C₁₈H₁₁IN₂O [No. 2] by r²SCAN+rVV10 => C 2p orbital occupancy per atom 2.7, occupied C 2p band center relative to the valence band maximum -5.12 eV, H 1s orbital occupancy per atom 0.7, occupied H 1s band center relative to the valence band maximum -6.15 eV, O 2p orbital occupancy per atom 4.6, occupied O 2p band center relative to the valence band maximum -3.32 eV
Th3HgC [Pm-3m] by DFT (r2SCAN) => reflectance (λ = 450 nm) 59 %, reflectance (λ = 550 nm) 63 %, reflectance (λ = 633 nm) 61 %, reflectance (λ = 650 nm) 61 %
La₃CSb [No. 63] by r²SCAN+rVV10 => magnetic moment 0.00 μB/atom
La₂H₂TeS [No. 164] by hybrid DFT (HSE06) => theoretical VBM–CBM gap 2.50 eV
RaErAgTe₃ [No. 63] by hybrid DFT (HSE06) (remark: 4f levels left out) => theoretical lowest direct bandgap 1.74 eV, theoretical E_g (with SOC) 1.14 eV, theoretical spin-orbit-corrected direct band-gap energy 1.51 eV
Mg₂ZnMnO₄ [No. 121] by r²SCAN+U => elastic constant C11 158 GPa, elastic constant C12 116 GPa, elastic constant C13 117 GPa, elastic constant C33 153 GPa, elastic constant C44 68.6 GPa, elastic constant C66 67.1 GPa
Y2Pt4Ga3 [Cmce] by DFT (r2SCAN) => ρλ figure of merit along the worst transport axis 19.3 ×10⁻¹⁶ Ω m²
Sc3Br7Cl [Cm] by r²SCAN+rVV10 => cell volume per atom 28.1 Å3/atom
YCrSeO₆ [No. 163] by r²SCAN+U => nearest-neighbour Se–O distance 1.80 Å, nearest-neighbour Cr–O distance 1.97 Å, nearest-neighbour Y–O distance 2.29 Å
Eu₂Ir₂GeC [No. 71] by DFT (r2SCAN) => EFG tensor eigenvalue V_zz for Eu -10.3 ×10²¹ V/m², EFG asymmetry parameter η at the Eu site 0.60, abs(C_Q) for Eu 224 MHz, maximum europium nuclear quadrupole resonance (NQR) frequency 63.4 MHz, EFG tensor eigenvalue V_zz for Ge 14.8 ×10²¹ V/m², EFG asymmetry parameter η at the Ge site 0.97
Sr4CuAg3 [Pmm2] by DFT (r2SCAN) => luminous transmittance T_lum for a 10 nm thin film 45 %, hyperbolic bandwidth 0.00 eV, average interband contribution to Im(ε) in the 800–2500 nm range 26
ordered SrPt₂Ga₁.₅Al₀.₅ [No. 115] by DFT (r2SCAN) => shear modulus 14.9 GPa, Young's modulus of elasticity 42.5 GPa, Poisson ratio (ν) 0.43, theoretical density 10.1 g/cm³, bulk modulus B 88.1 GPa, universal anisotropic index 27
Ag₂NiTi₂S₆ [No. 162] by DFT (r2SCAN) => basal-plane hole effective mass 1.4 mₑ, m*_h,∥c 5.1 mₑ
ErCuSi [No. 194] by DFT (r2SCAN) => bulk modulus 105 GPa
C4H5CdClN2O3 [P21/c] by r²SCAN+rVV10 => formation energy -0.62 eV per atom
Mg3Ni2In4 [C2/m] by DFT (r2SCAN) => ρλ figure of merit along the worst transport axis 16.6 ×10⁻¹⁶ Ω m²
Y₂I₂Cl [No. 12] by r²SCAN+rVV10 => formation energy -1.60 eV per atom
Mg₅VO₆ [No. 12] by r²SCAN+U shifted to the HSE06 gap => refractive index extrapolated to infinite wavelength 1.78, electronic part of the relative permittivity (ε_el) 3.16, refractive index at a wavelength of 589 nm 1.80, static electronic birefringence 0.002, birefringence at 589 nm 0.002, Abbe number 53
Ca2La3Rh2 [C2/m] by DFT (r2SCAN) => volume-specific absorption cross-section σ_abs/V of a small sphere in H₂O (400–700 nm) 21 μm²/μm³, volume-specific absorption cross-section σ_abs/V of a small sphere in H₂O (700–1350 nm) 5.7 μm²/μm³
TiNiPdIn [No. 216] by DFT (r2SCAN) => imaginary part of the interband dielectric function at 0.5 eV 42, imaginary part of the interband dielectric function at 0.75 eV 48, imaginary part of the interband dielectric function at 1 eV 27, imaginary part of the interband dielectric function at 1.25 eV 16, imaginary part of the interband dielectric function at 1.5 eV 15, imaginary part of the interband dielectric function at 2 eV 20
PbPu(BO3)2 [R-3] by r²SCAN shifted to the HSE06 gap => theoretical optical absorption onset relative to E_g 0.12 eV, E_onset (direct absorption, α = 10/μm) 3.98 eV, direct absorption coefficient at 589 nm 0.00 per μm, limiting efficiency of a 0.5-micrometre-thick solar cell based on the direct absorption spectrum 7.1 %
TlCu₂SnF₈ [No. 2] by r²SCAN+U => Sn 5s orbital occupancy per atom 0.5, DOS-weighted average of E − E_F over occupied Sn 5s states -9.92 eV, Sn 5p orbital occupancy per atom 0.7, DOS-weighted average of E − E_F over occupied Sn 5p states -7.49 eV, F 2p orbital occupancy per atom 5.6, DOS-weighted average of E − E_F over occupied F 2p states -5.86 eV
La₁₂Ni₆Au [No. 204] by DFT (r2SCAN) => reflectance (λ = 450 nm) 53 %, reflectance (λ = 550 nm) 57 %, reflectance (λ = 633 nm) 63 %, reflectance (λ = 650 nm) 64 %
Pd₃Pt₆Ag [No. 164] by DFT (r2SCAN) => cell volume per atom 15.3 Å3/atom